{"compound": "anatase TiO2 supercell of 8 formula units with 2 Sc substituting for Ti and 2 Cl for O", "system": "most favorable arrangement found, P1 symmetry, no external stress", "method": "r²SCAN+rVV10", "remark": "not checked against measurements", "mean bond length of Ti [Å]": 1.918, "effective coordination number of Ti": 5.3, "mean bond length of Sc [Å]": 2.028, "effective coordination number of Sc": 4.1}
{"compound": "CH3C(C)C(CH3)O* + O* → CH3C(C)C(CH2)O* + OH* on Ru(0001)", "method": "optB88-vdW//rev-vdW-DF2", "remark": "not checked against measurements", "reaction energy (each species adsorbed separately) [eV]": 0.58}